InZr$_{2}$N in R$\bar{3}$m
functional: DFT (PBEsol)
DOS near E$_{F}$ (about ±0.2 eV): 0.426 states/eV per atom
mean Fermi velocity ⟨v$_{F}$⟩: 3.938 10⁵ m/s
directionally averaged bare plasma frequency: 3.728 eV
intraband plasma energy for polarisation parallel to the basal plane: 3.767 eV
ω$_{p}$ ∥ c: 3.648 eV
direction-averaged resistivity scaling figure of merit (ρ$_{0λ}$): 17.93 10⁻¹⁶ Ω m²

Pt$_{6}$MgSi in P4/mmm
functional: DFT (r2SCAN)
DOS near E$_{F}$ (about ±0.2 eV): 0.610 states/eV per atom

MgRh2Zn in Fm-3m
functional: vdW-DF-C09
DOS near E$_{F}$ (about ±0.2 eV): 0.739 states/eV per atom
mean Fermi velocity ⟨v$_{F}$⟩: 4.991 10⁵ m/s

GaTaTiC in P$\bar{3}$m1, -1.5% biaxial strain parallel to (0001)
functional: GAM
DOS near E$_{F}$ (about ±0.2 eV): 0.266 states/eV per atom
strain energy: 7.810 meV atom⁻¹
mean biaxial stress (tension positive): -6.005 GPa